Calculated properties

When Fe4 Mg1 Ni1 O8 [C2/m] is calculated with r2SCAN+U, the formation energy is -1.9 eV per atom.